Relaxed structures from a DFT study of these cases, among others:
- the reaction 1/2 Cl2(g) → Cl(surface) on initially bare Ir(100), after adsorbing 0.9 Cl per nm²
- the reaction Cl(g) → Cl(surface) on initially bare Ir(100), after adsorbing 0.9 Cl per nm²
- the reaction HCl(g) → Cl(surface) + 1/2 H2(g) on initially bare Ir(100), after adsorbing 0.9 Cl per nm²
- the removal of one surface atom as Ir(g) on initially bare Ir(100), after adsorbing 0.9 Cl per nm²
- the removal of one surface atom as Ir(g) on bare Ir(100)
- the reaction 1/2 Cl2(g) → Cl(surface) on initially bare Ir(100), after adsorbing 3.4 Cl per nm²
- the reaction Cl(g) → Cl(surface) on initially bare Ir(100), after adsorbing 3.4 Cl per nm²
- the reaction HCl(g) → Cl(surface) + 1/2 H2(g) on initially bare Ir(100), after adsorbing 3.4 Cl per nm²

They can include metastable forms and reference structures, such as a clean host or a free molecule. Learned potentials proposed many of the starting structures, and made any amorphous part.

The surface at one coverage (ClIr80), relaxed in r2SCAN+rVV10 with the first 32 atoms held:
81
Lattice="10.8437 0 0 0 10.8437 0 0 0 27" pbc="T T F"
Ir 1.355 1.355 2
Ir 4.066 1.355 2
Ir 6.777 1.355 2
Ir 9.488 1.355 2
Ir 1.355 4.066 2
Ir 4.066 4.066 2
Ir 6.777 4.066 2
Ir 9.488 4.066 2
Ir 1.355 6.777 2
Ir 4.066 6.777 2
Ir 6.777 6.777 2
Ir 9.488 6.777 2
Ir 1.355 9.488 2
Ir 4.066 9.488 2
Ir 6.777 9.488 2
Ir 9.488 9.488 2
Ir 0 0 3.917
Ir 2.711 0 3.917
Ir 5.422 0 3.917
Ir 8.133 0 3.917
Ir 0 2.711 3.917
Ir 2.711 2.711 3.917
Ir 5.422 2.711 3.917
Ir 8.133 2.711 3.917
Ir 0 5.422 3.917
Ir 2.711 5.422 3.917
Ir 5.422 5.422 3.917
Ir 8.133 5.422 3.917
Ir 0 8.133 3.917
Ir 2.711 8.133 3.917
Ir 5.422 8.133 3.917
Ir 8.133 8.133 3.917
Ir 1.362 1.356 5.837
Ir 4.066 1.356 5.837
Ir 6.771 1.356 5.837
Ir 9.488 1.355 5.829
Ir 1.362 4.065 5.837
Ir 4.066 4.065 5.837
Ir 6.771 4.065 5.837
Ir 9.488 4.067 5.829
Ir 1.355 6.779 5.824
Ir 4.066 6.776 5.832
Ir 6.778 6.779 5.824
Ir 9.488 6.776 5.832
Ir 1.355 9.487 5.824
Ir 4.066 9.489 5.832
Ir 6.778 9.487 5.824
Ir 9.488 9.489 5.832
Ir 2.717 0.012 7.788
Ir 5.416 0.012 7.788
Ir 0 2.711 7.767
Ir 2.712 2.711 7.801
Ir 5.42 2.711 7.801
Ir 8.133 2.711 7.767
Ir 0.002 5.428 7.764
Ir 2.717 5.41 7.788
Ir 5.416 5.41 7.788
Ir 8.131 5.428 7.764
Ir 0 8.133 7.771
Ir 2.708 8.133 7.768
Ir 5.425 8.133 7.768
Ir 8.133 8.133 7.771
Ir 0.002 10.837 7.764
Ir 8.131 10.837 7.764
Ir 1.324 1.347 9.578
Ir 6.808 1.347 9.578
Ir 9.488 1.354 9.574
Ir 1.324 4.075 9.578
Ir 6.808 4.075 9.578
Ir 9.488 4.067 9.574
Ir 1.351 6.782 9.581
Ir 4.066 6.803 9.582
Ir 6.782 6.782 9.581
Ir 9.488 6.776 9.578
Ir 1.351 9.483 9.581
Ir 4.066 9.463 9.582
Ir 6.782 9.483 9.581
Ir 9.488 9.489 9.578
Ir 4.066 1.27 9.662
Ir 4.066 4.152 9.662
Cl 4.066 2.711 11.55

The surface at one coverage (Cl4Ir80), relaxed in r2SCAN+rVV10 with the first 32 atoms held:
84
Lattice="10.8437 0 0 0 10.8437 0 0 0 27" pbc="T T F"
Ir 1.355 1.355 2
Ir 4.066 1.355 2
Ir 6.777 1.355 2
Ir 9.488 1.355 2
Ir 1.355 4.066 2
Ir 4.066 4.066 2
Ir 6.777 4.066 2
Ir 9.488 4.066 2
Ir 1.355 6.777 2
Ir 4.066 6.777 2
Ir 6.777 6.777 2
Ir 9.488 6.777 2
Ir 1.355 9.488 2
Ir 4.066 9.488 2
Ir 6.777 9.488 2
Ir 9.488 9.488 2
Ir 0 0 3.917
Ir 2.711 0 3.917
Ir 5.422 0 3.917
Ir 8.133 0 3.917
Ir 0 2.711 3.917
Ir 2.711 2.711 3.917
Ir 5.422 2.711 3.917
Ir 8.133 2.711 3.917
Ir 0 5.422 3.917
Ir 2.711 5.422 3.917
Ir 5.422 5.422 3.917
Ir 8.133 5.422 3.917
Ir 0 8.133 3.917
Ir 2.711 8.133 3.917
Ir 5.422 8.133 3.917
Ir 8.133 8.133 3.917
Ir 1.354 1.36 5.836
Ir 4.068 1.358 5.824
Ir 6.777 1.353 5.825
Ir 9.489 1.364 5.837
Ir 1.364 4.068 5.838
Ir 4.063 4.066 5.825
Ir 6.773 4.061 5.843
Ir 9.489 4.059 5.833
Ir 1.359 6.77 5.847
Ir 4.063 6.778 5.836
Ir 6.769 6.775 5.827
Ir 9.495 6.772 5.836
Ir 1.357 9.489 5.82
Ir 4.057 9.487 5.832
Ir 6.78 9.496 5.828
Ir 9.493 9.491 5.838
Ir 8.126 8.137 7.737
Ir 5.433 0.012 7.764
Ir 8.126 0.01 7.763
Ir 2.709 2.734 7.79
Ir 5.427 2.713 7.788
Ir 8.145 2.71 7.784
Ir 10.833 2.699 7.787
Ir 0.01 5.429 7.785
Ir 2.695 5.427 7.811
Ir 5.412 5.412 7.767
Ir 8.146 5.41 7.758
Ir 0.011 8.142 7.763
Ir 2.724 8.117 7.785
Ir 5.411 8.121 7.761
Ir 2.707 10.828 7.762
Ir 10.84 10.835 7.784
Ir 9.459 6.798 9.548
Ir 1.379 1.347 9.574
Ir 4.049 1.33 9.577
Ir 6.7 1.347 9.65
Ir 9.55 1.331 9.638
Ir 1.397 4.045 9.641
Ir 6.783 4.084 9.565
Ir 9.415 4.088 9.641
Ir 1.343 6.75 9.624
Ir 6.8 6.786 9.553
Ir 4.097 6.853 9.644
Ir 4.089 9.511 9.569
Ir 6.774 9.463 9.558
Ir 9.463 9.469 9.553
Ir 1.356 9.565 9.649
Ir 4.091 3.987 9.655
Cl 8.131 1.292 11.549
Cl 10.823 4.099 11.561
Cl 4.142 5.435 11.551
Cl 1.282 8.141 11.557

The surface at one coverage (Cl8Ir80), relaxed in r2SCAN+rVV10 with the first 32 atoms held:
88
Lattice="10.8437 0 0 0 10.8437 0 0 0 27" pbc="T T F"
Ir 1.355 1.355 2
Ir 4.066 1.355 2
Ir 6.777 1.355 2
Ir 9.488 1.355 2
Ir 1.355 4.066 2
Ir 4.066 4.066 2
Ir 6.777 4.066 2
Ir 9.488 4.066 2
Ir 1.355 6.777 2
Ir 4.066 6.777 2
Ir 6.777 6.777 2
Ir 9.488 6.777 2
Ir 1.355 9.488 2
Ir 4.066 9.488 2
Ir 6.777 9.488 2
Ir 9.488 9.488 2
Ir 0 0 3.917
Ir 2.711 0 3.917
Ir 5.422 0 3.917
Ir 8.133 0 3.917
Ir 0 2.711 3.917
Ir 2.711 2.711 3.917
Ir 5.422 2.711 3.917
Ir 8.133 2.711 3.917
Ir 0 5.422 3.917
Ir 2.711 5.422 3.917
Ir 5.422 5.422 3.917
Ir 8.133 5.422 3.917
Ir 0 8.133 3.917
Ir 2.711 8.133 3.917
Ir 5.422 8.133 3.917
Ir 8.133 8.133 3.917
Ir 4.066 1.346 5.837
Ir 1.365 1.356 5.837
Ir 6.777 1.365 5.837
Ir 9.479 1.355 5.837
Ir 1.355 4.057 5.837
Ir 4.067 4.076 5.837
Ir 6.768 4.066 5.837
Ir 9.498 4.066 5.837
Ir 1.356 6.787 5.837
Ir 4.057 6.777 5.837
Ir 6.787 6.777 5.837
Ir 9.488 6.768 5.837
Ir 1.346 9.488 5.837
Ir 4.076 9.488 5.837
Ir 6.777 9.479 5.837
Ir 9.488 9.498 5.837
Ir 2.695 0.027 7.774
Ir 5.395 0.016 7.774
Ir 2.684 2.727 7.774
Ir 5.449 2.695 7.774
Ir 8.149 2.684 7.774
Ir 10.828 2.738 7.774
Ir 2.738 5.406 7.774
Ir 5.438 5.395 7.774
Ir 8.117 5.449 7.774
Ir 10.817 5.438 7.774
Ir 0.027 8.117 7.774
Ir 2.727 8.106 7.774
Ir 8.106 8.149 7.774
Ir 5.406 8.16 7.774
Ir 0.016 10.817 7.774
Ir 8.16 10.828 7.774
Ir 4.063 1.319 9.617
Ir 1.392 1.358 9.617
Ir 6.78 1.392 9.617
Ir 9.452 1.353 9.617
Ir 1.353 4.03 9.617
Ir 4.069 4.103 9.617
Ir 6.741 4.063 9.617
Ir 9.524 4.069 9.617
Ir 9.485 6.741 9.617
Ir 1.358 6.814 9.617
Ir 4.03 6.774 9.617
Ir 6.814 6.78 9.617
Ir 1.319 9.485 9.617
Ir 4.103 9.491 9.617
Ir 6.774 9.452 9.617
Ir 9.491 9.524 9.617
Cl 6.777 0 11.561
Cl 0 1.355 11.561
Cl 4.066 2.711 11.561
Cl 8.133 4.066 11.561
Cl 1.354 5.422 11.561
Cl 5.422 6.777 11.561
Cl 9.487 8.133 11.561
Cl 2.711 9.487 11.561

The surface at one coverage (Cl12Ir80), relaxed in r2SCAN+rVV10 with the first 32 atoms held:
92
Lattice="10.8437 0 0 0 10.8437 0 0 0 27" pbc="T T F"
Ir 1.355 1.355 2
Ir 4.066 1.355 2
Ir 6.777 1.355 2
Ir 9.488 1.355 2
Ir 1.355 4.066 2
Ir 4.066 4.066 2
Ir 6.777 4.066 2
Ir 9.488 4.066 2
Ir 1.355 6.777 2
Ir 4.066 6.777 2
Ir 6.777 6.777 2
Ir 9.488 6.777 2
Ir 1.355 9.488 2
Ir 4.066 9.488 2
Ir 6.777 9.488 2
Ir 9.488 9.488 2
Ir 0 0 3.917
Ir 2.711 0 3.917
Ir 5.422 0 3.917
Ir 8.133 0 3.917
Ir 0 2.711 3.917
Ir 2.711 2.711 3.917
Ir 5.422 2.711 3.917
Ir 8.133 2.711 3.917
Ir 0 5.422 3.917
Ir 2.711 5.422 3.917
Ir 5.422 5.422 3.917
Ir 8.133 5.422 3.917
Ir 0 8.133 3.917
Ir 2.711 8.133 3.917
Ir 5.422 8.133 3.917
Ir 8.133 8.133 3.917
Ir 1.353 1.355 5.84
Ir 6.78 1.355 5.84
Ir 9.488 1.355 5.807
Ir 1.358 4.066 5.84
Ir 4.066 4.066 5.807
Ir 6.775 4.066 5.84
Ir 1.353 6.777 5.84
Ir 6.78 6.777 5.84
Ir 9.488 6.777 5.807
Ir 1.358 9.488 5.84
Ir 4.066 9.488 5.807
Ir 6.775 9.488 5.84
Ir 4.066 1.355 5.862
Ir 9.488 4.066 5.862
Ir 4.066 6.777 5.862
Ir 9.488 9.488 5.862
Ir 8.147 0.001 7.772
Ir 10.829 0.001 7.772
Ir 2.725 2.712 7.772
Ir 5.407 2.712 7.772
Ir 8.147 2.709 7.772
Ir 10.829 2.709 7.772
Ir 2.725 5.42 7.772
Ir 5.407 5.42 7.772
Ir 8.147 5.423 7.772
Ir 10.829 5.423 7.772
Ir 2.725 8.134 7.772
Ir 5.407 8.134 7.772
Ir 8.147 8.131 7.772
Ir 10.829 8.131 7.772
Ir 2.725 10.842 7.772
Ir 5.407 10.842 7.772
Ir 1.412 1.355 9.578
Ir 4.066 1.355 9.638
Ir 6.721 1.355 9.578
Ir 1.299 4.066 9.578
Ir 6.833 4.066 9.578
Ir 9.488 4.066 9.637
Ir 1.412 6.777 9.578
Ir 4.066 6.777 9.637
Ir 6.721 6.777 9.578
Ir 1.299 9.488 9.578
Ir 6.833 9.488 9.578
Ir 9.488 9.488 9.638
Ir 9.488 1.355 9.74
Ir 4.066 4.066 9.74
Ir 9.488 6.777 9.74
Ir 4.066 9.488 9.741
Cl 0.279 1.355 11.577
Cl 7.854 1.356 11.576
Cl 2.433 4.067 11.576
Cl 5.7 4.066 11.577
Cl 0.279 6.777 11.577
Cl 7.854 6.777 11.576
Cl 2.432 9.488 11.576
Cl 5.701 9.488 11.577
Cl 4.066 1.355 11.909
Cl 9.488 4.066 11.909
Cl 4.067 6.777 11.909
Cl 9.488 9.488 11.909

The surface at one coverage (Cl16Ir80), relaxed in r2SCAN+rVV10 with the first 32 atoms held:
96
Lattice="10.8437 0 0 0 10.8437 0 0 0 27" pbc="T T F"
Ir 1.355 1.355 2
Ir 4.066 1.355 2
Ir 6.777 1.355 2
Ir 9.488 1.355 2
Ir 1.355 4.066 2
Ir 4.066 4.066 2
Ir 6.777 4.066 2
Ir 9.488 4.066 2
Ir 1.355 6.777 2
Ir 4.066 6.777 2
Ir 6.777 6.777 2
Ir 9.488 6.777 2
Ir 1.355 9.488 2
Ir 4.066 9.488 2
Ir 6.777 9.488 2
Ir 9.488 9.488 2
Ir 0 0 3.917
Ir 2.711 0 3.917
Ir 5.422 0 3.917
Ir 8.133 0 3.917
Ir 0 2.711 3.917
Ir 2.711 2.711 3.917
Ir 5.422 2.711 3.917
Ir 8.133 2.711 3.917
Ir 0 5.422 3.917
Ir 2.711 5.422 3.917
Ir 5.422 5.422 3.917
Ir 8.133 5.422 3.917
Ir 0 8.133 3.917
Ir 2.711 8.133 3.917
Ir 5.422 8.133 3.917
Ir 8.133 8.133 3.917
Ir 1.36 1.351 5.822
Ir 4.056 1.354 5.822
Ir 6.784 1.357 5.844
Ir 1.358 4.066 5.827
Ir 4.069 4.073 5.847
Ir 6.773 4.069 5.804
Ir 9.481 4.061 5.824
Ir 1.371 6.773 5.837
Ir 9.493 6.773 5.84
Ir 1.359 9.489 5.833
Ir 4.069 9.484 5.847
Ir 6.772 9.49 5.805
Ir 9.485 9.496 5.824
Ir 9.487 1.357 5.862
Ir 4.06 6.78 5.859
Ir 6.773 6.779 5.854
Ir 0.015 5.391 7.749
Ir 8.141 5.396 7.749
Ir 0.015 8.149 7.741
Ir 8.131 8.135 7.723
Ir 5.426 0.004 7.753
Ir 8.141 0.03 7.771
Ir 10.835 0.015 7.777
Ir 0.015 2.713 7.752
Ir 2.712 2.748 7.752
Ir 5.429 2.717 7.752
Ir 8.138 2.686 7.766
Ir 5.414 5.437 7.789
Ir 2.725 5.455 7.806
Ir 2.718 8.127 7.81
Ir 5.408 8.133 7.795
Ir 2.691 10.835 7.773
Ir 9.423 6.759 9.543
Ir 1.296 1.374 9.618
Ir 4.077 1.363 9.586
Ir 6.704 1.365 9.629
Ir 4.095 4.026 9.618
Ir 9.555 3.985 9.631
Ir 1.398 4.089 9.624
Ir 6.756 4.062 9.578
Ir 1.309 6.786 9.621
Ir 6.797 6.784 9.587
Ir 1.339 9.504 9.627
Ir 4.083 9.543 9.624
Ir 6.777 9.496 9.572
Ir 9.523 9.467 9.557
Cl 10.143 1.832 10.825
Cl 3.092 6.823 11.175
Cl 2.776 1.383 11.53
Cl 8.147 4.192 11.51
Cl 8.272 9.601 11.491
Cl 10.496 6.792 11.555
Cl 6.484 6.879 11.788
Cl 6.587 1.395 11.87
Cl 4.518 4.119 11.938
Cl 4.496 9.541 11.936
Cl 1.254 4.105 11.991
Cl 1.187 9.536 11.981
Ir 2.903 5.33 13.059
Ir 2.873 8.333 13.052
Cl 1.387 6.823 14.116
Cl 4.384 6.851 14.125
Cl 2.878 3.869 14.81
Cl 2.824 9.809 14.789

The surface at one coverage (Cl24Ir80, net moment 3.3 μB), relaxed in r2SCAN+rVV10 with the first 32 atoms held:
104
Lattice="10.8437 0 0 0 10.8437 0 0 0 27" pbc="T T F"
Ir 1.355 1.355 2
Ir 4.066 1.355 2
Ir 6.777 1.355 2
Ir 9.488 1.355 2
Ir 1.355 4.066 2
Ir 4.066 4.066 2
Ir 6.777 4.066 2
Ir 9.488 4.066 2
Ir 1.355 6.777 2
Ir 4.066 6.777 2
Ir 6.777 6.777 2
Ir 9.488 6.777 2
Ir 1.355 9.488 2
Ir 4.066 9.488 2
Ir 6.777 9.488 2
Ir 9.488 9.488 2
Ir 0 0 3.917
Ir 2.711 0 3.917
Ir 5.422 0 3.917
Ir 8.133 0 3.917
Ir 0 2.711 3.917
Ir 2.711 2.711 3.917
Ir 5.422 2.711 3.917
Ir 8.133 2.711 3.917
Ir 0 5.422 3.917
Ir 2.711 5.422 3.917
Ir 5.422 5.422 3.917
Ir 8.133 5.422 3.917
Ir 0 8.133 3.917
Ir 2.711 8.133 3.917
Ir 5.422 8.133 3.917
Ir 8.133 8.133 3.917
Ir 1.357 1.357 5.815
Ir 4.055 1.355 5.821
Ir 6.774 1.356 5.849
Ir 9.499 1.355 5.819
Ir 1.353 4.067 5.849
Ir 4.078 4.065 5.819
Ir 6.779 4.068 5.815
Ir 9.477 4.066 5.821
Ir 1.357 6.779 5.815
Ir 4.055 6.777 5.821
Ir 6.774 6.778 5.849
Ir 9.499 6.776 5.819
Ir 1.353 9.489 5.849
Ir 4.078 9.487 5.819
Ir 6.779 9.49 5.815
Ir 9.477 9.488 5.821
Ir 0.007 0.008 7.768
Ir 2.7 0.02 7.757
Ir 8.119 -0.001 7.767
Ir 0.007 2.691 7.765
Ir 2.697 2.71 7.767
Ir 5.429 2.719 7.768
Ir 8.121 2.731 7.757
Ir 0.007 5.43 7.768
Ir 2.7 5.442 7.757
Ir 5.429 5.402 7.765
Ir 8.119 5.421 7.767
Ir 0.007 8.113 7.765
Ir 2.697 8.132 7.767
Ir 5.429 8.141 7.768
Ir 8.121 8.153 7.757
Ir 5.429 10.824 7.765
Ir 4.097 1.35 9.546
Ir 6.774 1.36 9.529
Ir 1.352 4.071 9.529
Ir 9.519 4.061 9.546
Ir 4.097 6.772 9.546
Ir 6.774 6.782 9.529
Ir 1.352 9.493 9.529
Ir 9.519 9.482 9.546
Ir 9.44 1.36 9.56
Ir 4.019 4.071 9.56
Ir 9.44 6.782 9.56
Ir 4.019 9.493 9.56
Cl 2.928 1.449 11.55
Cl 8.35 4.16 11.55
Cl 2.928 6.871 11.55
Cl 8.349 9.582 11.55
Cl 6.652 1.425 11.806
Cl 10.135 1.393 11.765
Cl 1.23 4.136 11.806
Cl 4.713 4.104 11.765
Cl 6.652 6.847 11.806
Cl 10.135 6.815 11.765
Cl 4.713 9.526 11.765
Cl 1.23 9.558 11.806
Ir 8.432 2.388 13.1
Ir 3.01 5.099 13.1
Ir 8.432 7.81 13.1
Ir 3.01 10.521 13.1
Cl 1.375 0.698 14.311
Cl 4.641 0.68 14.301
Cl 6.797 3.409 14.311
Cl 10.063 3.39 14.301
Cl 1.375 6.119 14.31
Cl 4.641 6.102 14.301
Cl 6.797 8.83 14.311
Cl 10.063 8.813 14.301
Cl 8.393 0.677 14.555
Cl 2.971 3.388 14.555
Cl 8.394 6.099 14.555
Cl 2.971 8.81 14.555
